First-principles data

Compound; Space group; Case; Method; N(E) within ~0.4 eV of EF [states/eV per atom]
trigonal SbBN2; No. 156; nitrogen-site selenium (site 2 of 4), with 25% selenium; DFT (LDA); 0.170